## CaCu3O4 (space group Cmmm), -1.5% axial strain along [010] at fixed cross-section
r2SCAN results
largest spin moment on one atom: 0.570 μB
energy relative to the unstrained cell: 3.357 meV/atom
uniaxial stress, positive in tension: -6.037 GPa

## Cs4HfO4 (space group C2/m)
N12 results
electron effective mass: 0.81 electron masses

## AlPGeS (space group P3m1), on the lattice of AlPSiS
HSE06+D3 results
mean distance to the nearest neighbour: 2.298 Å
mean distance from the Ge site to its 4 nearest neighbours: 2.351 Å

## La2Co4MgZn (space group Amm2)
PBEsol results
density: 6.593 g/cm³
mean distance to the nearest neighbour: 2.541 Å
lattice constant a: 3.955 Å
lattice constant b: 6.480 Å
lattice constant c: 11.86 Å
mean distance from the La site to its 14 nearest neighbours: 3.335 Å

## Al5GaP5As (space group Pmm2)
SevenNet-l3i5 (machine-learned potential) results
shear modulus (Hill average): 39.73 GPa
Young's modulus (Hill average): 102.6 GPa
Poisson's ratio (Hill average): 0.291
Vickers hardness (empirical estimate): 5.999 GPa
longitudinal speed of sound in a polycrystal: 6.892 km/s
transverse speed of sound in a polycrystal: 3.742 km/s

## W5Ta (space group P4/mmm), under biaxial strain of +1% in the (001) plane
r2SCAN results
volume: 16.4 Å³ per atom

## CoSn2 (space group I4/mcm)
PBEsol results
formation energy: -0.12 eV per atom

## WTi2Si2C5 (space group R3m), under 5 GPa
r2SCAN results
calculated band gap: 0.00 eV

## CoAg6 (space group R-3m)
r2SCAN results
density of states within about 0.2 eV of the Fermi level: 0.314 states/eV per atom
spin polarisation near the Fermi level: -11.37 %
largest spin moment on one atom: 2.027 μB

## inverse perovskite Ca3SnO, under biaxial strain of +0.75% in the (110) plane
HSE06 results
calculated band gap: 0.44 eV

## Al2NP (space group Pmn21)
r2SCAN results
transverse speed of sound in a polycrystal: 4.919 km/s
elastic Debye temperature: 666.6 K

## Na6AsPS8 (space group Pm)
r2SCAN results
lattice constant a: 6.742 Å
lattice constant b: 8.497 Å
lattice constant c: 7.323 Å
density: 1.981 g/cm³
mean distance to the nearest neighbour: 2.328 Å
β of the conventional cell: 90.45 °

## Sr2RhAl (space group R3m)
r2SCAN+rVV10 results
remark: doubtful: it includes the strain energy of another functional's geometry
formation energy: -0.44 eV per atom

## Co4AgRu5 (space group P4/mmm), uniaxial [100] strain of +2%
SevenNet-0 (machine-learned potential) results
volume: 13.0 Å³ per atom

## CaPtO3 (space group P6322)
r2SCAN+D3(BJ) results
remark: doubtful
electron effective mass: 1.80 electron masses

## Co3Sn2Sb (space group P4/mmm)
rSCAN results
calculated band gap: 0.00 eV

## CsLaOTe (space group R3m)
PBEsol results
formation energy: -1.88 eV per atom

## LaAu2InO4 (space group C2/m)
r2SCAN results
volume: 17.2 Å³ per atom

## Ta2WAl (space group P4/mmm)
LDA results
elastic constant C13: 162.7 GPa
elastic constant C33: 323.2 GPa
elastic constant C44: 109.9 GPa
Poisson's ratio (Hill average): 0.316
longitudinal speed of sound in a polycrystal: 4.803 km/s
transverse speed of sound in a polycrystal: 2.492 km/s

## Pd8Tl (space group I4/mmm)
MACE-MPA-0 (machine-learned potential) results
bulk modulus: 136 GPa

## LuPd3Au (space group P-1)
r2SCAN results
density of states within about 0.4 eV of the Fermi level: 0.493 states/eV per atom
energy relative to the Cm order: 12.87 meV/atom

## C2H2N2O (space group Pnma)
r2SCAN-L results
remark: doubtful
electron effective mass: 4.94 electron masses

## FeGe2 (space group P4/mmm), spin-polarized, FM
r2SCAN results
remark: doubtful
volume: 15.3 Å³ per atom

## CdSn3O4 (space group I4mm), under 4 GPa
HSE06+D3 results
calculated smallest direct gap: 1.643 eV